DFT results

r²SCAN ΔSCF on HSE06 geometries predicts that an N atom (bonded to 1 H at 1.02 Å and 2 Si at 1.72 to 1.74 Å; bonded to the added H; 0.1 Å into the amorphous Si3N4 from the interface) at interstitial H (charge +1; 0.9 Å into the amorphous Si3N4 from the interface) in a stack of Si3N4 layer on the (001) surface of silicon (remark: atoms' shifts narrowly missed their lab check; one small model of the interface; a bond of the stack has broken) has a N 1s binding energy shift with respect to the same atom without the defect of 0.69 eV.
HSE06 ΔSCF on r²SCAN+rVV10 geometries predicts that an N atom (in C12H31GaN3; bonded to 2 C and Ga) of reacted Ga(NEt2)3 (turned into C12H31GaN3 (with H from the slab, on O)) on SiO2(101) (α-cristobalite, single SiOH: 4.9 nm⁻²) (θ = 0.61 nm⁻²) (remark: not checked against measurements; other products may be lower) has a core-level N 1s binding-energy shift (relative to N bonded to 2 C and Ga in gaseous Ga(NEt2)3) of -0.02 eV.
r²SCAN ΔSCF on r²SCAN+rVV10 geometries gives an N atom (in C6H18N3Zr; bonded to 2 C and Zr; one of 3 alike) of the adsorbed product of the step O-H* + Zr(NMe2)4 → O-Zr(NMe2)3* + HNMe2 on hydroxylated w-ZnO(10-10), 3.0 OH_t + 3.0 OH_b + 3.0 H2O per nm² (θ = 0.75 nm⁻²) (remark: not checked against measurements; the product may have lower forms) a N 1s core-level shift relative to N bonded to 2 C and Zr in gas-phase Zr(NMe2)4 of -0.77 eV, an initial-state term of the N 1s BE shift against N bonded to 2 C and Zr in tetrakis(dimethylamido)zirconium(IV) vapour of -0.03 eV and a core-hole screening contribution to the nitrogen 1s shift relative to N bonded to 2 C and Zr in gaseous Zr(NMe2)4 of -0.74 eV.
r²SCAN ΔSCF on r²SCAN+rVV10 geometries predicts that an N atom (bonded to H and 2 C, and to Hf of the surface) of intact adsorbed HNMe2 on clean monoclinic HfO2(-111) slab (θ = 0.76 nm⁻²) (remark: not checked against measurements) has a N 1s core-level shift with respect to N with H and 2 C neighbors in free HNMe2 of 0.40 eV, an initial-state part of the N 1s shift (relative to N bonded to H and 2 C in gaseous HNMe2) of 2.05 eV and a final-state (screening) part of the N 1s shift (relative to N bonded to H and 2 C in gaseous HNMe2) of -1.65 eV.
RPBE ΔSCF on r²SCAN+rVV10 geometries predicts that an N atom (bonded to 2 H and C, and to Ir of the surface) of intact adsorbed tBuNH2 on clean Ir(111) (θ = 0.98 nm⁻²) (remark: not checked against measurements) has a core-level N 1s binding-energy shift (relative to N bonded to 2 H and C in gaseous tBuNH2, after adding the adsorbate-free surface's work function) of 0.43 eV.
PBEsol ΔSCF on HSE06 geometries gives an N atom (bonded to 2 Al at 1.84 to 1.96 Å and 2 Ga at 1.90 to 1.91 Å; 4.6 Å from the defect's centre; 1.3 Å into the Al0.25Ga0.75N from the interface at the N face (000-1) of Al0.25Ga0.75N) at an N vacancy (charge +2; spin moment 1 μB; 5.8 Å into the Al0.25Ga0.75N from the interface at the N face (000-1) of Al0.25Ga0.75N) in a stack of Al0.25Ga0.75N with Si3N4 films on its polar faces (remark: atoms' shifts narrowly missed their lab check; one small model of the interface; the mean of any spin-split line) a N 1s binding energy shift with respect to the same atom without the defect of 1.43 eV.
HSE06 ΔSCF on r²SCAN+rVV10 geometries predicts that an N atom (in C8H17Cu2N2; bonded to 2 C and Cu; one of 2 alike) of the adsorbed product of the step O-H* + [Cu(iPr-amd)]2 → O-Cu2(iPr-amd)* + HiPr-amd (iPr-amd = N,N'-diisopropylacetamidinato) on hydroxylated α-Al2O3(0001) surface with 15.3 bridging OH groups per nm² (θ = 0.73 nm⁻²) (remark: not checked against measurements; the product may have lower forms) has a core-level N 1s binding-energy shift (relative to N bonded to 2 C and Cu in gaseous [Cu(iPr-amd)]2) of -0.50 eV.
r²SCAN ΔSCF predicts that the Sc_Al–Si_Al center in wurtzite AlN (P63mc) (charge -1, atom: N with 1 Si at 1.78 Å, 2 Al at 1.84 to 1.85 Å and 1 Sc at 2.14 Å, 1.8 Å from the defect) (remark: such values missed their lab check) has a change in nitrogen 1s binding energy from its perfect-crystal value of -0.93 eV, an initial-state term of ΔEB(N 1s) (defective minus perfect crystal) of -0.65 eV and a screening contribution to the N 1s binding-energy shift with respect to the pristine crystal of -0.28 eV.
r²SCAN ΔSCF gives an N atom (bonded to 5 Ti at 2.05 to 2.12 Å; 2.2 Å from the defect's centre; 4.3 Å into the electrode from the electrode's other outer plane) at a Ti vacancy (4.3 Å into the electrode from the electrode's outer plane) in a stack of TiN(001)/monoclinic ZrO2(010)/TiN(001) capacitor with excess oxygen (5.5 atoms/nm²) (remark: atoms' shifts narrowly missed their lab check; one small model of the interface) a N 1s binding energy shift with respect to the same atom without the defect of -0.62 eV.
HSE06 ΔSCF on r²SCAN+rVV10 geometries gives an N atom (in C8H24N4Ta; bonded to 2 C and Ta; N-C 1.45 to 1.46 Å, N-Ta 2.04 Å) of the adsorbed product of the step Ta(NMe2)5 → Ta(NMe2)4* + NMe2* on bare Ge(100), with buckled dimers (p(2×2)) (coverage 0.78 per nm²) (remark: not checked against measurements; the product may have lower forms) a shift of the N 1s binding energy relative to N bonded to 2 C and Ta in gaseous Ta(NMe2)5, mean over 5 alike atoms of 0.31 eV.
PBEsol ΔSCF on r²SCAN geometries predicts that the N_P–O_P center in zinc-blende GaP (F-43m) (charge -1, atom: N with 4 Ga at 2.01 to 2.08 Å, part of the defect) (remark: such values missed their lab check; one k-point can split like atoms by about 0.3 eV) has a N 1s core-level shift with respect to N_P in the 0 charge state of -0.51 eV.
r²SCAN ΔSCF predicts that the B_N–Be_B center in hexagonal BN (at the measured lattice, charge +3, atom: N with 4 B at 1.54 to 1.58 Å, 1.5 Å from the defect) (remark: such values missed their lab check) has a change in nitrogen 1s binding energy from its perfect-crystal value of 4.43 eV, an initial-state term of ΔEB(N 1s) (defective minus perfect crystal) of 4.61 eV and a screening contribution to the N 1s binding-energy shift with respect to the pristine crystal of -0.18 eV.
r²SCAN ΔSCF on r²SCAN+rVV10 geometries gives an N atom (bonded to 2 C and Zr, and to Ta of the surface; N-C 1.47 Å, N-Zr 2.40 Å, N-surface Ta 2.31 Å; one of 2 alike) of intact adsorbed ZrCp(NMe2)3 on bare cubic TaN(100), distorted (coverage 0.65 per nm²) (remark: not checked against measurements; the thin slab distorts; the surface is metastable, as it has a lower form; the slab is probably too thin, so it may be 0.4 eV off) a core-level N 1s binding-energy shift (relative to N bonded to 2 C and Zr in gaseous ZrCp(NMe2)3, a mean over 3 such atoms, after adding the adsorbate-free surface's work function) of -0.41 eV, an initial-state part of the N 1s shift (relative to N bonded to 2 C and Zr in gaseous ZrCp(NMe2)3, a mean over 3 such atoms, after adding the adsorbate-free surface's work function) of 1.52 eV and a final-state (screening) part of the N 1s shift (relative to N bonded to 2 C and Zr in gaseous ZrCp(NMe2)3, a mean over 3 such atoms, after adding the adsorbate-free surface's work function) of -1.93 eV.
PBEsol ΔSCF on HSE06 geometries gives an N atom (bonded to 1 H at 1.01 Å and 3 Ga at 1.95 to 1.96 Å; bonded to the added H; 6.4 Å into the GaN from the interface at the N face (000-1) of GaN) at interstitial H (charge +1; 5.4 Å into the GaN from the interface at the N face (000-1) of GaN) in a stack of Al2SiO5 on GaN(0001) (remark: atoms' shifts narrowly missed their lab check; one small model of the interface) a N 1s binding energy shift with respect to the same atom without the defect of 1.10 eV, a N 1s chemical shift due to initial-state effects, relative to the same atom in the defect-free system of 0.72 eV and a screening part of the defect-induced N 1s core-level shift (same atom, with vs. without the defect) of 0.38 eV.
PBEsol ΔSCF on r²SCAN+rVV10 geometries gives an N atom (in C2H6NSi; bonded to 2 C and Si) of reacted SiH3(NMe2) (split into C2H6NSi (on Mo) and 3 × H (on Mo)) on bare Mo(110) (coverage 0.89 per nm²) (remark: not checked against measurements; other products may be lower) a core-level N 1s binding-energy shift (relative to N bonded to 2 C and Si in gaseous SiH3(NMe2), after adding the adsorbate-free surface's work function) of -1.29 eV.
r²SCAN ΔSCF on r²SCAN+rVV10 geometries gives an N atom (bonded to 2 C and Si, and to Si of the surface) of intact adsorbed SiMe3(NMe2) on bare Si(111) reconstructed 2×2 with adatoms and rest atoms (θ = 0.65 nm⁻²) (remark: not checked against measurements; the real surface's full reconstruction is left out) a shift in nitrogen 1s binding energy from its value for N bonded to 2 C and one Si in N,N-dimethyltrimethylsilylamine vapour of 1.71 eV, a N 1s core-electron binding-energy shift excluding final-state relaxation, relative to N coordinated by 2 C and Si in gas-phase SiMe₃(NMe₂) of 3.90 eV and a core-hole screening contribution to the N 1s BE shift with respect to N bonded to 2 C and one Si in the free Me3SiNMe2 molecule of -2.19 eV.